Calculated properties

Mo4 Pt3 Rh1 (Amm2)
functional: PET-OMat-S (machine-learned potential)
shear modulus (Hill average): 131.2 GPa
Young's modulus (Hill average): 337.0 GPa
Poisson's ratio (Hill average): 0.284
longitudinal speed of sound in a polycrystal: 5.452 km/s
transverse speed of sound in a polycrystal: 2.993 km/s
elastic Debye temperature: 401.1 K